compound, case, theory, remark, result
inward diffusion of oxygen at the Si-terminated (021) surface of C49 TiSi₂, "axes a < c < b, 1.2 O atoms/nm², from its most stable site on the surface to that up to 2.37 Å deep", RPBE + harmonic transition-state theory on rescaled rev-vdW-DF2 geometries and vibrations, not checked against measurements; the real surface would probably be partly covered by its own adatoms; the saddle leads to a state with a displaced host atom, log₁₀(k/s⁻¹) at 200 °C -15.7; log₁₀(k/s⁻¹) at 300 °C -10.7; log₁₀(k/s⁻¹) at 400 °C -7.2
diffusion of Cl toward the bulk at the Al/Rh-terminated RhAl(110) surface, "1.3 Cl atoms/nm², from its most stable site on the surface to that 2.15 to 4.3 Å deep", BEEF-vdW + harmonic transition-state theory on rescaled rev-vdW-DF2 geometries and vibrations, not checked against measurements; the saddle leads to a state with a displaced host atom, log₁₀(k/s⁻¹) at 200 °C -75.6; log₁₀(k/s⁻¹) at 300 °C -60.3; log₁₀(k/s⁻¹) at 400 °C -49.6
out-diffusion of N toward the Mo/Si-terminated t-MoSi₂(110) surface, "the most weakly bound atom of an adsorbed layer of 9.3 N atoms/nm² (5 per cell), with the others left on the surface, from its most stable site 2.15 to 4.3 Å deep to that up to 2.15 Å deep", BEEF-vdW + harmonic transition-state theory on rescaled rev-vdW-DF2 geometries and vibrations, "not checked against measurements; the layer reconstructs the surface, and other reconstructions may be lower", log₁₀(k/s⁻¹) at 200 °C 5.0; log₁₀(k/s⁻¹) at 300 °C 6.4; log₁₀(k/s⁻¹) at 400 °C 7.4
As₂Se₃ in the amorphous state, "reaction As-Se + HCl → As-Cl + H-Se of one molecule with one As-Se bond, at one 2.4 Å bond picked as typical, with the attacked As bonded to 3 Se, and the leaving Se to 1 Se and 1 As at an angle of 97° to the bond", transition-state theory on r2SCAN+rVV10, not checked against measurements; a learned potential made the glass; other bonds change too; may be several orders of magnitude too high; the highest of 2 saddles; no tunnelling or back reaction, "common logarithm of the rate constant in s⁻¹ at T = 25 °C, given a molecule neighboring the bond -9.2"
amorphous GeSe2, "reaction Se-Se + HCl → Se-Cl + H-Se of one molecule with one Se-Se bond, at one 2.35 Å bond picked as typical, with the attacked Se bonded to 1 Se and 1 Ge, and the leaving Se to 1 Se and 1 Ge at an angle of 96° to the bond", transition-state theory on r2SCAN+rVV10, not checked against measurements; a learned potential made the glass; other bonds change too; may be several orders of magnitude too high; the highest of 2 saddles; the attacked bond doesn't fully break; no tunnelling or back reaction, "common logarithm of the rate constant in s⁻¹ at T = 25 °C, given a molecule neighboring the bond -12.8; base-10 logarithm of the per-bond reaction rate in s⁻¹ under equilibrium with the gas phase (p = 1 bar, T = 25 °C) -16.1"
F outdiffusion at Rh(211) (stepped surface), "1.4 F atoms/nm², from its most stable site up to 2.15 Å deep to that on the surface", rev-vdW-DF2 + harmonic transition-state theory, "not checked against measurements; a host atom moved far off its site; the saddle leads to a state with a displaced host atom; almost no barrier, so only a formal rate", log₁₀(k/s⁻¹) at 200 °C 12.6; log₁₀(k/s⁻¹) at 300 °C 12.6; log₁₀(k/s⁻¹) at 400 °C 12.7
outward diffusion of O at the Sc-terminated ScSi(010) surface, "axes c < a < b, the most weakly bound atom of an adsorbed layer of 5.2 O atoms/nm² (3 per cell), with the others left on the surface, from its most stable site up to 2.15 Å deep to that on the surface", rev-vdW-DF2 + harmonic transition-state theory, not checked against measurements, log₁₀(k/s⁻¹) at 200 °C 7.3; log₁₀(k/s⁻¹) at 300 °C 8.4; log₁₀(k/s⁻¹) at 400 °C 9.1
B migration (inward) at NiSi₂(111) (Si termination), "2.0 B atoms/nm², from its most stable site on the surface to that up to 2.58 Å deep", BEEF-vdW + harmonic transition-state theory on rescaled rev-vdW-DF2 geometries and vibrations, "not checked against measurements; a lower route may have been missed; rough, as the saddle is mainly a motion of other atoms; the saddle leads to a state with a displaced host atom", log₁₀(k/s⁻¹) at 200 °C 5.2; log₁₀(k/s⁻¹) at 300 °C 6.6; log₁₀(k/s⁻¹) at 400 °C 7.5
outdiffusion of carbon at the ZrSi₂(021) surface with Si termination, "axes c < a < b, 1.6 C atoms/nm², from its most stable site up to 2.58 Å deep to that on the surface", RPBE + harmonic transition-state theory on rescaled rev-vdW-DF2 geometries and vibrations, not checked against measurements; a host atom moved far off its site, log₁₀(k/s⁻¹) at 200 °C 2.7; log₁₀(k/s⁻¹) at 300 °C 4.5; log₁₀(k/s⁻¹) at 400 °C 5.8